Calculated properties

Crystal  Space group  System  expt.  Method  Remark  γ_surf [J m⁻²]
C11b WSi₂ (001) surface  -  15.6 Å film  -  AM05  doubtful: it includes the strain energy of another functional's geometry  2.8
Nb2CTe  Imm2  (100) surface, 4.8 Å film  -  GGA-PBE  -  1.0
wurtzite GaP (101̄0) surface  -  6.7 Å film  GaP (F-43m): surface energy = 1.5 J/m² (single crystal, (110) face, indentation bend fracture)  PET-OMat-S (machine-learned potential)  -  0.6
SnSeS (110) surface  Imma, no. 74  10.6 Å film  -  GGA-PBEsol  -  0.3
LiFeP (100) surface  P4/nmm, no. 129  3.7 Å film  -  PET-OMat-S (machine-learned potential)  -  1.4
Ti₂IrNiGe₂ (100) surface  Pmn2₁, no. 31  5.8 Å film  -  PET-OMat-S (machine-learned potential)  -  1.9
β-Si₃N₄ (0001) surface  -  5.9 Å film  Si3N4 (phase not stated): mean surface energy = 1.8 J/m² (clean powder surface)  LDA  -  3.2
PbCdSeTe  R3m  (11-20) surface, 4.3 Å film  -  LDA  doubtful: it includes the strain energy of another functional's geometry  0.3
ordered Hf₀.₅Zr₀.₅N (110) surface  P4/mmm, no. 123  6.8 Å film  -  GGA-PBEsol  -  1.6
L11 NiCu (101̄0) surface  -  3.6 Å film  -  SevenNet-0 (machine-learned potential)  -  1.8
Ni2GeSi  Pmm2  (110) surface, 6.8 Å film  -  PET-OMat-S (machine-learned potential)  -  0.8
ZnSiN₂ (112̄0) surface  R3m, no. 160  7.6 Å film  -  optB88-vdW  doubtful: it includes the strain energy of another functional's geometry  1.5
rocksalt SnTe (001) surface  -  12.6 Å film  -  GGA-PBEsol  -  0.2
BeZn2S2Se  Imm2  (010) surface, 22.2 Å film  -  MACE-MPA-0 (machine-learned potential)  -  0.4
gamma-TiCu  P4/nmm  (001) surface, 5.8 Å film  -  GGA-PBE  doubtful: it includes the strain energy of another functional's geometry  2.7
Ni2AuSn  Cmcm  (001) surface, 4.3 Å film  -  GGA-PBEsol  -  1.2